Calculated properties

- TiBr4 adsorbed on Al-terminated Al3Ti(110) precovered with 7.1 CH3 per nm², 1.4 nm² cell: rev-vdW-DF2 (remark: this method missed its lab check on clean surfaces; an adsorbed state may be short-lived; the layer has a lower arrangement that the search missed; the search may have missed a lower arrangement of the layer; the layer is metastable) E_ads (negative if bound) -0.42 eV
- AlH(CH3)2 adsorbed on Al/Ni-terminated NiAl(110) precovered with 1.2 iPr-amd per nm², 1.64 nm² cell, iPr-amd: N,N'-diisopropylacetamidinate: optB88-vdW//rev-vdW-DF2 (remark: the same calculation in rev-vdW-DF2 missed its lab check on clean surfaces) E_ads (negative if bound) -1.77 eV
- Al(N(CH3)2)2(hfac) adsorbed on Al/Cu-terminated η2-CuAl(001) (axes b < c < a), hfac: hexafluoroacetylacetonate: optB88-vdW//rev-vdW-DF2 (remark: the same calculation in rev-vdW-DF2 missed its lab check) E_ads (negative if bound) -4.11 eV, E_f relative to solid Al and gas-phase CH4, NH3, H2O, HF and H2 molecules 6.49 eV
- N2H4 coadsorbed with acac on Mo(321) (acac preadsorbed at 1.8 nm⁻²), 1.67 nm² cell, acac: acetylacetonate: RPBE//rev-vdW-DF2 (remark: the same calculation in rev-vdW-DF2 missed its lab check on clean surfaces; the layer has a lower arrangement that the search missed) E_ads (negative if bound) -0.87 eV
- SiH2Cl2/W2N(001) (clean surface, tetragonal β-Mo2N-type phase), coverage 0.68 per nm², intact: rev-vdW-DF2 (remark: the same calculation in r2SCAN+rVV10 missed its lab check; the surface is metastable, as it has a lower form; at best metastable, as a reacted form is lower in r2SCAN+rVV10) adsorption energy E_ads (negative = exothermic) -0.89 eV
- AlH3(N(CH3)3) adsorbed on Al/Co-terminated CoAl(110) precovered with 17.6 Co per nm², 0.91 nm² cell: optB88-vdW//rev-vdW-DF2 (remark: the same calculation in rev-vdW-DF2 missed its lab check on clean surfaces; an adsorbed state may be short-lived; it may split as it lands) E_ads (negative if bound) -2.87 eV, change in adsorption energy relative to the clean surface (positive = weaker binding) 0.43 eV
- InMe3 adsorbed on hydroxylated α-Al2O3(1-102), with 4.1 terminal OH and 4.1 bridging OH per nm², coverage 0.82 per nm², intact: RPBE-D3//r²SCAN+rVV10 (remark: not checked against measurements) adsorption energy E_ads (negative = exothermic) -1.05 eV
- RuCp2 adsorbed on Al-terminated RuAl(100) precovered with 6.2 CH3 per nm², 1.61 nm² cell: r²SCAN+rVV10//rev-vdW-DF2 (remark: the same calculation in rev-vdW-DF2 missed its lab check on clean surfaces) E_ads (negative if bound) -0.83 eV, change in adsorption energy relative to the clean surface (positive = weaker binding) -0.24 eV
- Zn adatom on Rh(111) precovered with 15.9 Zn atoms per nm², 1.57 nm² cell: rev-vdW-DF2 (remark: this method missed its lab check on clean surfaces) E_ads (negative if bound) -0.43 eV
- CO on cubic (zinc-blende) ZnS(110) precovered with one H2S per top Zn site, of which one third is dissociated as SH + H, coverage 0.82 per nm², intact: r²SCAN+rVV10 (remark: not checked against measurements; the surface is metastable, as it has a lower form) adsorption energy E_ads (negative = exothermic) -0.19 eV
- Ta(CH3)3Cl2* on TaSi2(10-12) (Si-terminated) with 6.5 I per nm² pre-adsorbed, 1.53 nm² cell: RPBE//rev-vdW-DF2 (remark: the same calculation in rev-vdW-DF2 missed its lab check on clean surfaces; the surface itself rearranges; an adsorbed state may be short-lived; the search may have missed a lower arrangement of the layer) E_ads (negative if bound) 0.28 eV
- EtOH adsorbed on graphite(0001), coverage 0.77 per nm², intact: RPBE-D3//r²SCAN+rVV10 adsorption energy E_ads (negative = exothermic) -0.32 eV
- Ge(100)-(2×1) with one SH and one H on each dimer (SH all on the same side of the row) and adsorbed CH4, coverage 0.78 per nm², intact: r²SCAN+rVV10 (remark: not checked against measurements) adsorption energy E_ads (negative = exothermic) -0.14 eV
- Si2H6 adsorbed on Si-terminated IrSi(011) (axes b < a < c) precovered with 2.5 CH2CHCH2 per nm², 1.57 nm² cell: rev-vdW-DF2 (remark: this method missed its lab check on clean surfaces; it may split as it lands) E_ads (negative if bound) -0.35 eV
- (CH3)3CNH2 adsorbed on Ir(111) precovered with hexafluoroacetylacetonate at 1.9 per nm², 1.61 nm² cell, hfac: hexafluoroacetylacetonate: rev-vdW-DF2 (remark: this method missed its lab check on clean surfaces) E_ads (negative if bound) -1.95 eV
- AlFI2 adsorbed on the Al-terminated Ni2Al3(10-11) surface: optB88-vdW//rev-vdW-DF2 (remark: the same calculation in rev-vdW-DF2 missed its lab check) E_ads (negative if bound) -2.87 eV, formation energy referenced to solid Al and gas-phase HF, HI and H2 -6.18 eV